Calculated properties

At the r2SCAN meta-GGA level, a neutral Ge-on-Se antisite in GeSb2Se2Te2 (R-3m) (28-atom cell) (remark: doubtful: the cells may differ in a second way, such as a distortion that only some of them made, so their differences needn't come from the stated change) shows a mean outward displacement of first-shell atoms from the defect site of -0.107 angstrom and a maximum change in position of a host atom of 0.252 angstrom.
At the DFT (PBEsol) level, a neutral O vacancy in anatase-type ZrO2 (I41/amd) (30-atom cell) shows a mean outward displacement of first-shell atoms from the defect site of 0.004 angstrom and a maximum change in position of a host atom of 0.053 angstrom.